Crystal & Symmetry & Functional & Result \\
\hline
C11H8Cl3HgN3O & P-1 & r²SCAN+rVV10 & mean Bader basin volume (Hg) 20.6 Å³; mean Bader basin volume (C) 9.4 Å³; mean Bader basin volume (O) 17.9 Å³; mean Bader basin volume (N) 14.1 Å³; mean Bader basin volume (H) 5.8 Å³; mean Bader basin volume (Cl) 29.7 Å³ \\
Sc3Pd2PtGa3 & #189 & r²SCAN & mean Bader basin volume (Sc) 10.9 Å³; mean Bader basin volume (Pd) 23.8 Å³; mean Bader basin volume (Pt) 23.4 Å³; mean Bader basin volume (Ga) 17.1 Å³ \\
Cu2Au4ZnIn & #166 & r²SCAN & mean Bader basin volume (Cu) 11.7 Å³; mean Bader basin volume (Au) 19.7 Å³; mean Bader basin volume (Zn) 10.9 Å³; mean Bader basin volume (In) 14.9 Å³ \\
Ca4S3Cl2 & #12 & r²SCAN+rVV10 & mean Bader basin volume (Ca) 13.3 Å³; mean Bader basin volume (S) 35.1 Å³; mean Bader basin volume (Cl) 33.2 Å³ \\
Tl2CuAsO4 & P21 & r²SCAN & mean Bader basin volume (Tl) 29.2 Å³; mean Bader basin volume (Cu) 14.9 Å³; mean Bader basin volume (As) 7.7 Å³; mean Bader basin volume (O) 15.1 Å³ \\
Cs2TaAt6 & #139 & r²SCAN+rVV10 & mean Bader basin volume (Cs) 40.3 Å³; mean Bader basin volume (Ta) 17.0 Å³; mean Bader basin volume (At) 51.7 Å³ \\
Sr2Pd6Sb & C2/m & r²SCAN & mean Bader basin volume (Sr) 17.7 Å³; mean Bader basin volume (Pd) 20.8 Å³; mean Bader basin volume (Sb) 21.5 Å³ \\
Ti2MnAu & #123 & r²SCAN & mean Bader basin volume (Ti) 11.7 Å³; mean Bader basin volume (Mn) 18.4 Å³; mean Bader basin volume (Au) 23.1 Å³ \\
Ni5PtSe8 & #216 & r²SCAN & mean Bader basin volume (Ni) 11.3 Å³; mean Bader basin volume (Pt) 23.5 Å³; mean Bader basin volume (Se) 21.6 Å³ \\
K3Bi3UTe8 & R-3m & r²SCAN+rVV10 & mean Bader basin volume (K) 23.1 Å³; mean Bader basin volume (Bi) 26.4 Å³; mean Bader basin volume (U) 23.1 Å³; mean Bader basin volume (Te) 49.2 Å³ \\
Ba2Ga2Ge2P & #12 & r²SCAN & mean Bader basin volume (Ba) 27.5 Å³; mean Bader basin volume (Ga) 19.0 Å³; mean Bader basin volume (Ge) 27.4 Å³; mean Bader basin volume (P) 31.2 Å³ \\
Sr4Pd4Al & #86 & r²SCAN & mean Bader basin volume (Sr) 21.9 Å³; mean Bader basin volume (Pd) 36.3 Å³; mean Bader basin volume (Al) 11.1 Å³ \\
V4MnFe3 & P4/mmm & r²SCAN & mean Bader basin volume (V) 11.1 Å³; mean Bader basin volume (Mn) 14.8 Å³; mean Bader basin volume (Fe) 15.0 Å³ \\
K3DySi2O7 & #193 & r²SCAN & mean Bader basin volume (K) 19.6 Å³; mean Bader basin volume (Dy) 13.7 Å³; mean Bader basin volume (Si) 2.8 Å³; mean Bader basin volume (O) 17.0 Å³ \\
NaTl3Mn2Br9 & P-3m1 & r²SCAN+U+rVV10 & mean Bader basin volume (Na) 8.2 Å³; mean Bader basin volume (Tl) 33.8 Å³; mean Bader basin volume (Mn) 11.0 Å³; mean Bader basin volume (Br) 34.6 Å³ \\
HfZr5Co6 & #71 & r²SCAN & mean Bader basin volume (Hf) 14.6 Å³; mean Bader basin volume (Zr) 14.3 Å³; mean Bader basin volume (Co) 18.5 Å³ \\